electron-induced heterolytic cleavage SbO(OH) → Sb(OH)⁺ + O⁻ in the gas phase by CCSD(T)//ωB97X-D3(BJ) (remark: not checked against measurements) => thermodynamic threshold energy at 0 K 11.45 eV
Fe(acac)3 precursor on hydroxylated α-Al2O3(0001) (bridging OH density 15.3 per nm²), molecular adsorption, coverage 0.73 nm⁻² by RPBE-D3//r2SCAN+rVV10 (remark: not checked against measurements) => E_ads (negative for stable adsorption) -1.34 eV
alpha-quartz SiO2, O vacancy (VO), μ_tot(q = +2) = 0 μB, μ_tot(q = +1) = 1 μB by r2SCAN (remark: one charge is never the lowest (negative U); this method missed its lab check) => ε(+/2+) − E_v 2.34 eV, E_c − ε(+/2+) 4.27 eV
amorphous oxide with a metal composition of In:Ga:Zn = 1:1:4, Zn atom (bonded to 4 O; 3.60 Å from the defect) at interstitial H (charge -1; as H on metal; nearest metals Zn at 1.7 Å, Zn at 1.8 Å, Zn at 2.4 Å, Zn at 2.6 Å and Zn at 2.6 Å) by r2SCAN (remark: not checked against measurements; a learned potential made the glass; usually not the lowest form at this charge; without the cell's charged background, about 0.2 eV higher per unit of positive charge; with the core hole its sign may differ) => initial-state Zn 1s core-level binding energy shift relative to the Zn average in the defect-free film 0.23 eV, change in the atom's initial-state Zn 1s binding energy on introducing the defect 0.02 eV